DFT results

| Compound | Method | Remark | Length of the breaking W-O bond in the transition state [angstrom] | q_ads(TS), net Bader charge [e] | Change in forward activation energy on including zero-point energy [eV] |
|---|---|---|---|---|---|
| cleavage of oxygen from surface-bound WOI, with WI and O both staying adsorbed, on tetragonal WSi2(112) terminated by silicon | rev-vdW-DF2 | the saddle has no imaginary mode on a rigid slab; the barrier may be too low, as DFT didn't follow the whole path | 3.28 | -1.43 | -0.02 |